GGA-PBEsol run on Sc3HfPt12 (space group P4/mmm), neutral Pt-on-Sc antisite (site 2 of 2), 32-atom cell finished: DOS within ~0.4 eV of EF = 0.687 states/eV per atom
LDA run on Ru7Ir5 (space group P3m1), Pd substituting for Ru (site 3 of 7), 14.3% Pd finished: DOS within ~0.4 eV of EF = 0.930 states/eV per atom
HSE run on Nb₃AuN (space group R3̄m, rhombohedral), gold-site aluminum, 1 of 7 replaced finished: DOS within ~0.4 eV of EF = 0.586 states/eV per atom
r2SCAN+SOC run on Mn5Si3-type Y₅Si₃, silicon-site gallium, 1 of 12 replaced finished: DOS within ~0.4 eV of EF = 0.565 states/eV per atom
WC run on Ru₂RhAl₃ (space group P4/mmm, tetragonal), rhodium-site gold, 1 of 4 replaced finished: DOS within ~0.4 eV of EF = 0.517 states/eV per atom
revTPSS run on Ir₂AlInO₈ (space group P1̄, triclinic) finished: DOS within ~0.4 eV of EF = 0.476 states/eV per atom
OFR2 run on Sc₂ZnAl₂ (space group P4/mbm, tetragonal), aluminum-site tin, 1 of 16 replaced finished: DOS within ~0.4 eV of EF = 0.507 states/eV per atom
GGA-PBEsol run on La₄P₃F (space group Cmmm, orthorhombic), phosphorus-site selenium (site 2 of 2), 1 of 12 replaced finished: DOS within ~0.4 eV of EF = 0.433 states/eV per atom